CoFe5Hf4Mn2 [C2/m, #12] was studied in HSE06 (remark: doubtful: it includes the strain energy of another functional's geometry), where its excess enthalpy over a mechanical mixture of R-3m Hf2MnCo3 and R-3m Hf2MnFe3 equals -12.29 meV/atom. Co5FeHf4Mn2 [C2/m, #12] was studied in HISS (remark: doubtful: it includes the strain energy of another functional's geometry), where its excess enthalpy over a mechanical mixture of R-3m Hf2MnCo3 and R-3m Hf2MnFe3 equals -8.447 meV/atom.